formula & space group & system & functional & density of states within about 0.2 eV of the Fermi level [states/eV per atom] & energy relative to the unstrained cell [meV/atom] & uniaxial stress, positive in tension [GPa] \\
\hline
Zr$_{3}$TiC$_{2}$Sn$_{2}$ & P3m1 & [11$\bar{2}$0] axis strained uniaxially by +1.2% & DFT (PBEsol) & 0.428 & 1.377 & 2.166 \\